Simulation summary

ordered Ga0.75Al0.25P0.25As0.75 [R3m] (-1% equibiaxial strain in (0001)) was studied in PBEsol, where its a-axis lattice constant equals 3.927 Å, its c equals 39.07 Å, its crystallographic density Dx equals 4.696 g cm⁻³, its average distance from each atom to its closest neighbor equals 2.401 Å, its minimum distance from Ga to its nearest neighbors equals 2.354 Å and its maximum distance from Ga to its first-shell neighbors equals 2.450 Å.
A sheet of CdI2 was studied in HSE06, where its ionization potential equals 7.0 eV.